With TM, we obtain for Hg<sub>2</sub>Pb<sub>3</sub>S<sub>5</sub> (space group R3m) a calculated band-gap energy of 0.71 eV.
Calculations on Au<sub>2</sub>InLuBa<sub>2</sub>Te<sub>6</sub> (space group C2/m) with LDA (remark: doubtful: it includes the strain energy of another functional's geometry) yield an E<sub>form</sub> of -0.93 eV/atom.
Calculations on V<sub>2</sub>WHfC<sub>4</sub> (space group C2/m) with PET-OMat-S (machine-learned potential) yield an E<sub>form</sub> of -0.42 eV/atom.
In experiments on NiPdF6 (LiSbF6 type, R-3), the saturation moment per atom is 0.177 μB (4.2 K, magnetization vs 1/H). Calculations on NiPdF<sub>6</sub> (space group R-3) (parallel (FM) spin order) with r²SCAN yield a net magnetization of 0.25 μB/atom.
With rev-vdW-DF2, we obtain for RuCeAsO (space group P4/nmm) a net magnetization of 0.16 μB/atom.
Calculations on Ni<sub>2</sub>PtCoSi<sub>5</sub> (space group P3m1) with r²SCAN yield a lattice parameter along the a axis of 3.732 angstrom, a c of 9.921 angstrom, a density of 7.103 g/cm^3 and a mean NN distance of 2.297 angstrom.
Calculations on InCdRbI<sub>4</sub>Br<sub>2</sub> (space group C2) (-0.75% (001) biaxial strain) with PET-MAD-S 1.6 (machine-learned potential) yield an elastic strain energy of 0.410 meV per atom and an average in-plane normal stress (+ tensile, − compressive) of -0.206 GPa.
With PBEsol, we obtain for ordered MgSi<sub>0.5</sub>Ge<sub>0.5</sub>O<sub>3</sub> (space group P1) (+0.75% [001] uniaxial strain) (remark: doubtful: it relaxed to a cell whose proportions differ from the given one's by over 8%) a m<sub>h</sub>* (harmonic average over directions) of 1.468 m0, an elastic strain energy of 0.194 meV per atom and a uniaxial stress (+ tensile, − compressive) of 0.575 GPa.
Calculations on Cs2SiF6 (space group Fm-3m) (-1% biaxial strain in the (111) plane) with HSE06 yield a calculated direct band gap of 9.146 eV, an elastic strain energy of 0.314 meV per atom and an average in-plane normal stress (+ tensile, − compressive) of -0.262 GPa.
With r²SCAN, we obtain for L12 TiPd3 (space group Pm-3m) (-2.4% uniaxial strain along [111]) a calculated band-gap energy of 0.00 eV.
With rev-vdW-DF2, we obtain for Mg2In2S3Te2 (space group P-3m1) a calculated band-gap energy of 0.97 eV.
With MS2, we obtain for PdPtFe<sub>6</sub> (space group Fm-3m) (+0.5% [001] uniaxial strain) a net magnetization of 2.22 μB/atom.